r2SCANh gives trigonal Zn4Pb4S7Se (space group P3m1, No. 156) (remark: doubtful: the gap is so narrow that the bands may be crossed or inverted) a theoretical min. direct gap of 1.044 eV.
DFT (PBEsol) gives trigonal Bi2Zn3 (space group P-3m1, No. 164) a density ρ of 8.734 g/cm³, an average distance from each atom to its closest neighbor of 2.818 Å, a lattice constant a of 4.248 Å, a cell length c of 7.473 Å and an average of the 7 shortest interatomic distances from the Bi site of 2.880 Å.
DFT (PBEsol) predicts that monoclinic ScYO4 (space group Cm, No. 8) has a hole conductivity effective mass (directional harmonic mean) of 1.817 m0, an isotropic shear modulus μ (Hill approximation) of 73.21 GPa, a Young's modulus E in the Hill approximation of 192.2 GPa, a Poisson's ratio νH in the Hill approximation of 0.312 and a longitudinal wave speed cL in a polycrystal of 7.525 km s⁻¹.
DFT (PBEsol) predicts that trigonal V2KBr6 (space group P-31m, No. 162) (NSP calculation) has a volume per atom of 28.7 Å³/atom.
DFT (PBEsol) predicts that Ti3TaC3 (space group Cmcm) (-1.6% biaxial strain in the (010) plane) has a density of states within about 0.4 eV of the Fermi energy of 0.341 states/eV per atom, a total energy per atom referenced to zero strain of 9.870 meV/atom and an average of the two in-plane principal stresses (tension taken as positive) of -9.105 GPa.
DFT (PBEsol) predicts that Ni2Ag2In5Bi (space group P3m1) (at 2 GPa) has a theoretical band gap of 0.00 eV.
hybrid DFT (HSE06) predicts that Cd7Cu (space group Cmmm) has a theoretical band gap of 0.00 eV.
DFT (LDA) predicts that monoclinic CH7N7O4 (space group Pc, No. 7) has a theoretical min. direct gap of 2.144 eV.
DFT (LDA) gives triclinic C14H14NiO16 (space group P-1, No. 2) a maximum site-projected spin moment of 1.573 Bohr magnetons.
DFT (PBEsol) gives Y2C3 (space group I-43d) (at 8 GPa) a volume per atom of 12.8 Å³/atom.
hybrid DFT (HSE06) gives C14H12CoN2O10 (space group P-1) a theoretical band gap of 2.74 eV.
DFT (r2SCAN) gives trigonal GeSi3C3Sn (space group P3m1, No. 156) (ε_[0001] = -3%, uniaxial) a theoretical band gap of 0.00 eV.
hybrid DFT (HSE06) gives monoclinic YGdO4 (space group Cm, No. 8) (remark: doubtful: it includes the strain energy of another functional's geometry) a formation energy of -3.08 eV atom⁻¹.
evGW0@r2SCAN gives rhombohedral In2CdSiO6 (space group R3, No. 146) (ε_[0001] = +3%, uniaxial) a theoretical band gap of 2.84 eV.
BEEF-vdW gives cubic NiMoNb2 (space group Fm-3m, No. 225) a C44 of 75.72 GPa, a Poisson's ratio νH in the Hill approximation of 0.363, a longitudinal wave speed cL in a polycrystal of 5.539 km s⁻¹, a polycrystalline transverse sound velocity of 2.565 km s⁻¹ and a Debye temperature ΘD from the average sound velocity of 341.9 K.
WC gives CuAu I (+1.6% [110] uniaxial strain, lateral dimensions fixed) (remark: doubtful) an average electron speed at the Fermi level of 9.398 10⁵ m/s.